When rhombohedral Na6O6Te in R-3 is calculated with r²SCAN with spin–orbit coupling, the valence-band spin splitting Δv is 0.00 meV, the coefficient α of the SOC-induced valence-band spin splitting is 0.00 eV Å, the spin splitting ΔCB is 0.00 meV and the conduction-band spin-splitting coefficient α is 0.00 eV Å.